DFT results

With HSE06 with independent particles, at 589 nm, we obtain for Ba2ZrTiO6 (Fm-3m) (wavelength: 589) a refractive index at 589 nm, if that lies below the direct gap, on HSE06's bands of 2.16 and a birefringence at 589 nm, if that lies below the direct gap, on HSE06's bands of 0.000.